DFT results

r²SCAN gives the CoCrO4 (1 1 0) surface (space group No. 63) (13.4 Å thin film) (remark: doubtful: the cell isn't fully relaxed) a theoretical band-gap energy of 0.60 eV.
HSE gives the Fe5Al6 (0 0 1) surface (space group No. 71) (5.9 Å thin film) a theoretical band-gap energy of 0.00 eV.
HISS gives SrHOI (space group Pnma) a theoretical band-gap energy of 5.25 eV.
BLYP predicts that the scheelite-type RbO4I (0 0 1) surface (6.5 Å thin film) has a theoretical band-gap energy of 3.03 eV.
HSEsol+SOC gives the LaYPS (11-20) surface (space group No. 160) (4.0 Å thin film) a theoretical band-gap energy of 0.00 eV.
r²SCAN gives the ordered In0.4Al0.6Sb (1 0 0) surface (space group No. 119) (8.9 Å thin film) a theoretical band-gap energy of 0.98 eV.
HISS predicts that the BaAgCuSb2 (1 0 0) surface (space group No. 129) (9.4 Å thin film) has a theoretical band-gap energy of 0.00 eV.
LDA predicts that Ta3W4Cr (space group No. 123) has a theoretical band-gap energy of 0.00 eV.
LDA gives CaYPTe (space group R3m) a theoretical band-gap energy of 0.32 eV.
GGA-PBEsol predicts that the BeCdSSe (11-20) surface (space group No. 156) (9.5 Å thin film) has a theoretical band-gap energy of 1.73 eV.
MS-PBEl predicts that CaPtGe (space group No. 198) has a theoretical band-gap energy of 0.00 eV.
HSE predicts that the (010) surface of TiTaMo4 (space group Cmmm) (4.8 Å film) has a theoretical band-gap energy of 0.00 eV.
HSE predicts that K2Ag2GeS4 (space group No. 70) has a theoretical band-gap energy of 2.83 eV.
HSE predicts that the (101) surface of rutile VO2 (space group P42/mnm) (9.5 Å film) (remark: doubtful: the cells may be in different spin or electronic states, so their differences needn't come from the stated change) has a theoretical band-gap energy of 0.80 eV. In experiments on bulk VO2 (phase not stated), the band gap is 0.6 eV (insulating phase).
HSE predicts that the BaH4O2Br2 (0 0 1) surface (space group No. 15) (15.2 Å thin film) has a theoretical band-gap energy of 5.60 eV.
HSE predicts that Sr2AuCu (space group No. 11) has a theoretical band-gap energy of 0.00 eV.
HSE predicts that PtFeO2 (space group R-3m) has a theoretical band-gap energy of 0.00 eV.
GGA-PBEsol predicts that the BaHfS3 (10-10) surface (space group No. 167) (4.1 Å thin film) has a theoretical band-gap energy of 2.52 eV.
HSE predicts that Ta3Ag (space group No. 223) has a theoretical band-gap energy of 0.00 eV.
HISS predicts that a (11-20) slab of Pt2ZnGe2 (approximately 9 Å thick, indexed in the ordered unit cell, with Pd on the outermost Pt sites) has a theoretical band-gap energy of 0.00 eV.
HSE06@PBE predicts that a sheet of In3GaSe2S2 (space group Pm) (1 layer) has a theoretical band-gap energy of 2.39 eV.
PBE0 predicts that Sc2PAsO8 (space group No. 65) has a theoretical band-gap energy of 3.45 eV.
HSE predicts that the (001) surface of Mo5Al3 (space group I4/mcm) (4.4 Å film) has a theoretical band-gap energy of 0.00 eV.
HSE gives the Ti3Ir2In3 (10-10) surface (space group No. 189) (6.3 Å thin film) a theoretical band-gap energy of 0.00 eV.